Simulation summary

a-InGaZnO4 at a low density of 5.24 g/cm³, O atom (bonded to 2 Ga and 1 Zn; 3.05 Å from the defect) at an O vacancy (charge 0; the missing O was bonded to 1 In, 1 Ga and 1 Zn; nearest metals Zn at 1.7 Å, In at 1.7 Å, Ga at 2.8 Å, In at 3.1 Å and Ga at 3.3 Å) by r2SCAN (remark: not checked against measurements; a learned potential made the glass; with the core hole its sign may differ) => initial-state O 1s core-level shift (CLS) from the mean O binding energy in the defect-free film 0.60 eV, O 1s binding energy shift without final-state effects, relative to the same atom in the absence of the defect 0.19 eV
a single Cu adatom on bare AlN(10-10) by HSE06+D3(BJ)//r2SCAN+rVV10 (remark: the same calculation in r2SCAN+rVV10 missed its lab check on metal adatoms) => Eb of the adatom relative to the free atom (negative = bound) -2.177 eV
Sc(CH3)Cl2/Al3Sc(111) with mixed Al/Sc termination by rev-vdW-DF2 (remark: this method missed its lab check) => formation energy referenced to solid Sc and gas-phase CH4, HCl and H2 -4.69 eV
the reaction H2* + F* → HF* + H* on Al-terminated RuAl(100) by harmonic transition-state theory on RPBE//rev-vdW-DF2 (remark: a lower minimum than the products' lies just after the saddle) => log₁₀(k_−1/s⁻¹), reverse step, per site with θ = 1 for each reacting adsorbate, T = 300 °C 12.2
dissociative electron attachment to gas-phase B2Cl4 yielding BCl2BCl⁻ + Cl, parent molecule: diboron tetrachloride by PBE0-D3(BJ)//ωB97X-D3(BJ) (remark: not checked against measurements; a ground state's spin is unsure) => thermodynamic threshold energy at 0 K 3.26 eV
reaction chain-C6* → 2 CCC* on Si-terminated tetragonal MoSi2(112), chain-C6: a chain of bare carbon atoms by RPBE//rev-vdW-DF2 (remark: not checked against measurements; the surface itself rearranges) => reaction energy with each species adsorbed separately 0.22 eV
vitreous HfO2, reaction Hf-O + H2 → Hf-H + H-O of one molecule with one Hf-O bond, one typical reaction site, bond length 2 Å, first shell of the attacked Hf: 5 O, of the leaving O: 4 Hf at 102°, 108° and 123° to the bond by r2SCAN on r2SCAN+rVV10 geometries (remark: barely checked against measurements; a learned potential made the glass; other bonds change too; probably about 0.2 eV too low, to judge by coupled cluster on molecules; the search is unsure in glasses with a metal; the attacked bond doesn't fully break; a higher saddle may lie on the way) => E(TS) − E(free molecule) − E(empty glass) 2.10 eV
gaseous SiO(OH)2, name: dihydroxooxosilicon by ωB97X-D3(BJ) => zero-point energy EZP 0.909 eV, minimum harmonic frequency ω_min 326 cm⁻¹, highest normal-mode frequency (harmonic) 3901 cm⁻¹